| Compound | Symmetry | System | Theory | Remark | Electron affinity χ [eV] |
|---|---|---|---|---|---|
| ScAg2InO4(10-10) slab | P-3m1 | 8.4 Å thick film | DFT-HSE06 | - | 4.00 |
| Mg2Zn3S4Te(11-20) slab | R3m | 7.9 Å thick film | DFT-r2SCAN | - | 3.22 |
| Na3SmBr6(11-20) slab | R-3 | 3.7 Å thick film | DFT-r2SCAN | - | 5.91 |
| SrVZnF6(11-20) slab | P312 | 10.8 Å thick film | DFT-PBEsol | - | 2.94 |
| PtSSe | Cm | atomically thin sheet, 2 ML | rVV10 | doubtful | 4.72 |
| BaMgO2(010) slab | Pnma | 5.2 Å thick film | HISS | - | 1.31 |
| CdSnHg2Se4(110) slab | Pmn21 | 11.4 Å thick film | DFT-r2SCAN | - | 3.84 |
| YFBr2 | P63/mmc | atomically thin sheet, 2 ML | r²SCAN+D3(BJ) | - | 3.40 |